Calculated properties

a bilayer of GaSe-type GaInS2 (S-In-Ga-S from the bottom) on HfSe2 midway between AbC AccA and AbC BaaB stacking, sites lettered from the bottom, anions in capitals, strained to a common lattice
functional: rev-vdW-DF2
remark: not checked against measurements; sensitive to the choice of valence shells
energy relative to AbC AccA stacking: 20.22 meV per unit cell
vertical distance between the nearest atomic planes of adjacent layers: 3.149 Å